Simulation summary

| Crystal | Space group | Case | Method | Remark | Average electron effective mass [m₀] | experiment |
|---|---|---|---|---|---|---|
| LiNbO3-type magnesium metasilicate | - | -1.2% biaxial strain in the (0001) plane | PBE | - | 0.44 | - |
| AlB3N4 | Imm2 | at 2 GPa | PBE+D3(BJ) | - | 0.55 | - |
| P-gold monobromide | - | - | PBE+D3 | - | 0.69 | - |
| tin carbide | P6_3mc | - | PBE | - | 0.07 | - |
| titanium orthosilicate | F-43m | - | LDA | - | 3.25 | - |
| TiSnY2O6 | R32 | - | PBEsol | doubtful | 4.19 | - |
| HfAl2SrO6 | P4/mmm | - | TPSS | - | 0.56 | - |
| AlLa5O9 | R3 | - | rSCAN | - | 3.21 | - |
| AlGa2Sc3N6 | Cm | at 4 GPa | r2SCAN | doubtful | 0.76 | - |
| Ge2ZrTiO6 | P4/mmm | - | PBEsol | - | 0.25 | - |
| In3TeSeS | Cm | - | r2SCAN+rVV10 | - | 0.14 | - |
| NbTl6AsSe8 | P-43m | -2% biaxial strain in the (001) plane | PBE | - | 0.36 | - |
| CaC2-type barium peroxide | - | +2% uniaxial strain along [100] | optB88-vdW | - | 0.57 | - |
| B3N2P | P-6m2 | - | LAK | doubtful: the gap is so narrow that the bands may be inverted | 0.09 | - |
| cubic BaTiO3 | Pm-3m | +0.75% biaxial strain in the (001) plane | optB86b-vdW | - | 0.59 | unstrained BaTiO3 (P4mm): electron mass 6.5 m_e |
| BiYO2Te | I4mm | - | LDA | - | 0.19 | - |
| SnSSe | Cm | +1.6% biaxial strain in the (001) plane | PBE+D3(BJ) | - | 0.39 | - |
| InScN2 | P4/mmm | -1.5% uniaxial strain along [001] | PBE | - | 0.09 | - |
| Mg2ZnO3 | P-3m1 | -0.8% uniaxial strain along [1-100] | LDA | - | 0.31 | - |
| Al6PAs2Sb3 | P3m1 | +0.75% biaxial strain in the (0001) plane | PBEsol | - | 0.23 | - |
| Mg3H4O5 | P-3m1 | +1% uniaxial strain along [1-100] | r2SCAN+rVV10 | - | 0.45 | - |
| HgCdMgS3 | P3m1 | - | PBEsol | - | 0.10 | - |
| RbCaHfNbO6 | F-43m | - | PBEsol | - | 0.49 | - |
| HfSSe | C2/m | - | r2SCAN+D3(BJ) | doubtful | 0.50 | - |